Calculated properties

crystal & space group & functional & result \\
\hline
indium monofluoride & Pnma, #62 & r²SCAN+rVV10 & ε″ (interband, 0.5 eV) 0.42; ε″ (interband, 0.75 eV) 0.01; ε″ (interband, 1 eV) 0.04; ε″ (interband, 1.25 eV) 1.7; ε″ (interband, 1.5 eV) 3.9; ε″ (interband, 2 eV) 5.1 \\
YSc$_{2}$AuC & P4/mmm, #123 & DFT-r2SCAN & ε″ (interband, 0.5 eV) 35; ε″ (interband, 0.75 eV) 20; ε″ (interband, 1 eV) 15; ε″ (interband, 1.25 eV) 13; ε″ (interband, 1.5 eV) 13; ε″ (interband, 2 eV) 14 \\
Ti4AlSn & C2/m & DFT-r2SCAN & ε″ (interband, 0.5 eV) 35; ε″ (interband, 0.75 eV) 32; ε″ (interband, 1 eV) 34; ε″ (interband, 1.25 eV) 32; ε″ (interband, 1.5 eV) 26; ε″ (interband, 2 eV) 23 \\
NbGeSb & P4/nmm & DFT-r2SCAN & ε″ (interband, 3 eV) 28; ε″ (interband, 5 eV) 20 \\
CaNi2In9 & P6/mmm & DFT-r2SCAN & ε″ (interband, 3 eV) 14; ε″ (interband, 5 eV) 3.8 \\
MgAg$_{5}$Sb & P4/mmm, #123 & DFT-r2SCAN & ε″ (interband, 3 eV) 5.4; ε″ (interband, 5 eV) 4.0 \\
SrRh$_{2}$GaSn & P4/nmm, #129 & DFT-r2SCAN & ε″ (interband, 3 eV) 8.2; ε″ (interband, 5 eV) 4.2 \\
Y$_{2}$Ag$_{4}$Al$_{3}$ & Fmmm, #69 & DFT-r2SCAN & ε″ (interband, 0.5 eV) 41; ε″ (interband, 0.75 eV) 33; ε″ (interband, 1 eV) 29; ε″ (interband, 1.25 eV) 26; ε″ (interband, 1.5 eV) 23; ε″ (interband, 2 eV) 20 \\
Mg$_{5}$Ag$_{2}$In & I4/mcm, #140 & DFT-r2SCAN & ε″ (interband, 0.5 eV) 193; ε″ (interband, 0.75 eV) 115; ε″ (interband, 1 eV) 67; ε″ (interband, 1.25 eV) 55; ε″ (interband, 1.5 eV) 30; ε″ (interband, 2 eV) 15 \\
TiRhAu$_{2}$ & P4/nmm, #129 & DFT-r2SCAN & ε″ (interband, 0.5 eV) 30; ε″ (interband, 0.75 eV) 34; ε″ (interband, 1 eV) 29; ε″ (interband, 1.25 eV) 31; ε″ (interband, 1.5 eV) 33; ε″ (interband, 2 eV) 27 \\
Y2PTe & R3m & r²SCAN+rVV10 & ε″ (interband, 0.5 eV) 0.00; ε″ (interband, 0.75 eV) 0.00; ε″ (interband, 1 eV) 0.15; ε″ (interband, 1.25 eV) 2.7; ε″ (interband, 1.5 eV) 5.8; ε″ (interband, 2 eV) 11 \\
face-centered cubic tin & - & DFT-r2SCAN & ε″ (interband, 0.5 eV) 2.4; ε″ (interband, 0.75 eV) 41; ε″ (interband, 1 eV) 31; ε″ (interband, 1.25 eV) 24; ε″ (interband, 1.5 eV) 21; ε″ (interband, 2 eV) 42 \\
LaAu$_{4}$Si$_{2}$ & Cmmm, #65 & DFT-r2SCAN & ε″ (interband, 3 eV) 12; ε″ (interband, 5 eV) 6.6 \\
CuAuGa$_{2}$Se$_{4}$ & I$\bar{4}$2m, #121 & DFT-r2SCAN & ε″ (interband, 0.5 eV) 3.1; ε″ (interband, 0.75 eV) 2.9; ε″ (interband, 1 eV) 3.1; ε″ (interband, 1.25 eV) 3.9; ε″ (interband, 1.5 eV) 5.2; ε″ (interband, 2 eV) 5.0 \\
Co$_{3}$AlSi$_{5}$ & C2/c, #15 & DFT-r2SCAN & ε″ (interband, 0.5 eV) 78; ε″ (interband, 0.75 eV) 32; ε″ (interband, 1 eV) 14; ε″ (interband, 1.25 eV) 7.3; ε″ (interband, 1.5 eV) 7.4; ε″ (interband, 2 eV) 6.0 \\
ThHg$_{2}$Cd & Fm$\bar{3}$m, #225 & DFT-r2SCAN & ε″ (interband, 0.5 eV) 142; ε″ (interband, 0.75 eV) 54; ε″ (interband, 1 eV) 33; ε″ (interband, 1.25 eV) 20; ε″ (interband, 1.5 eV) 16; ε″ (interband, 2 eV) 15 \\
Ca$_{2}$AuBi & P4/mmm, #123 & r²SCAN+rVV10 & ε″ (interband, 0.5 eV) 31; ε″ (interband, 0.75 eV) 14; ε″ (interband, 1 eV) 6.4; ε″ (interband, 1.25 eV) 4.3; ε″ (interband, 1.5 eV) 5.0; ε″ (interband, 2 eV) 12 \\
ScNbFe$_{2}$ & P4/mmm, #123 & DFT-r2SCAN & ε″ (interband, 0.5 eV) 35; ε″ (interband, 0.75 eV) 36; ε″ (interband, 1 eV) 41; ε″ (interband, 1.25 eV) 41; ε″ (interband, 1.5 eV) 39; ε″ (interband, 2 eV) 24 \\
YRhSi$_{2}$ & Cmcm, #63 & DFT-r2SCAN & ε″ (interband, 3 eV) 10; ε″ (interband, 5 eV) 7.6 \\
CrCoNiGa & F$\bar{4}$3m, #216 & DFT-r2SCAN & ε″ (interband, 0.5 eV) 33; ε″ (interband, 0.75 eV) 21; ε″ (interband, 1 eV) 22; ε″ (interband, 1.25 eV) 25; ε″ (interband, 1.5 eV) 20; ε″ (interband, 2 eV) 33 \\
Ba$_{4}$YCu$_{3}$O$_{9}$ & Pm$\bar{3}$n, #223 & DFT-r2SCAN & ε″ (interband, 3 eV) 1.4; ε″ (interband, 5 eV) 1.5 \\
AgAuIn2O4 & P-6m2 & DFT-r2SCAN & ε″ (interband, 3 eV) 0.79; ε″ (interband, 5 eV) 4.5 \\
La$_{2}$Pt$_{3}$CuP$_{4}$ & P$\bar{4}$m2, #115 & DFT-r2SCAN & ε″ (interband, 0.5 eV) 53; ε″ (interband, 0.75 eV) 36; ε″ (interband, 1 eV) 31; ε″ (interband, 1.25 eV) 19; ε″ (interband, 1.5 eV) 16; ε″ (interband, 2 eV) 12 \\
Sc$_{2}$Pd$_{2}$Si$_{3}$ & Cmcm, #63 & DFT-r2SCAN & ε″ (interband, 3 eV) 13; ε″ (interband, 5 eV) 9.2 \\
Mn$_{2}$Co$_{2}$RhPtAl$_{2}$ & P$\bar{4}$m2, #115 & DFT-r2SCAN & ε″ (interband, 0.5 eV) 40; ε″ (interband, 0.75 eV) 20; ε″ (interband, 1 eV) 16; ε″ (interband, 1.25 eV) 14; ε″ (interband, 1.5 eV) 12; ε″ (interband, 2 eV) 16 \\
CaLaCuSi$_{3}$ & Fmmm, #69 & DFT-r2SCAN & ε″ (interband, 3 eV) 14; ε″ (interband, 5 eV) 8.3 \\
KReCl$_{6}$ & F$\bar{4}$3m, #216 & r²SCAN+rVV10 & ε″ (interband, 3 eV) 4.7; ε″ (interband, 5 eV) 0.84 \\
CePd2P2 & I4/mmm & DFT-r2SCAN & ε″ (interband, 0.5 eV) 16; ε″ (interband, 0.75 eV) 22; ε″ (interband, 1 eV) 28; ε″ (interband, 1.25 eV) 26; ε″ (interband, 1.5 eV) 21; ε″ (interband, 2 eV) 15 \\
Ca$_{2}$PdSn & Amm2, #38 & DFT-r2SCAN & ε″ (interband, 0.5 eV) 28; ε″ (interband, 0.75 eV) 14; ε″ (interband, 1 eV) 12; ε″ (interband, 1.25 eV) 14; ε″ (interband, 1.5 eV) 21; ε″ (interband, 2 eV) 11 \\
Y$_{5}$Rh$_{2}$Sn & I4/mcm, #140 & DFT-r2SCAN & ε″ (interband, 3 eV) 12; ε″ (interband, 5 eV) 7.1 \\
Ag6Al5 & Cm & DFT-r2SCAN & ε″ (interband, 0.5 eV) 186; ε″ (interband, 0.75 eV) 100; ε″ (interband, 1 eV) 59; ε″ (interband, 1.25 eV) 41; ε″ (interband, 1.5 eV) 32; ε″ (interband, 2 eV) 20 \\
MnPt5Ag2 & I4/mmm & DFT-r2SCAN & ε″ (interband, 0.5 eV) 101; ε″ (interband, 0.75 eV) 78; ε″ (interband, 1 eV) 52; ε″ (interband, 1.25 eV) 42; ε″ (interband, 1.5 eV) 33; ε″ (interband, 2 eV) 22 \\